- HgBr [I4/mmm]: HSE06@PBE calculated band gap Eg 2.71 eV
- Ge3N4 [P31c], -2.4% biaxial strain in the (0001) plane: PBEsol conduction-band effective mass 0.26 m₀
- CoPdSi2 [P21], -4.5% biaxial strain in the (001) plane: PET-OMat-S (machine-learned potential) average volume per atom 12.5 Å³/atom
- GaAlNAs [P3m1], -0.75% uniaxial strain along [0001]: PBE ⟨ε⊥⟩ 0.175 %
- NbOCl₃ (niobium oxide trichloride) [P4₂/mnm], -2.4% equibiaxial strain in (001): PBE0 calculated lowest direct bandgap 4.480 eV
- BiScSe2Te [R3m]: PET-MAD-S 1.6+D3(BJ) (machine-learned potential) lowest optical phonon frequency at Γ (imaginary shown as negative) 44.31 1/cm
- HfSi2 [P6422]: PW91 density of states within about 0.2 eV of the Fermi energy 0.362 states/eV per atom
- Ni₃Ag₃In₂ [Pm]: revPBE density of states within about 0.2 eV of the Fermi energy 0.519 states/eV per atom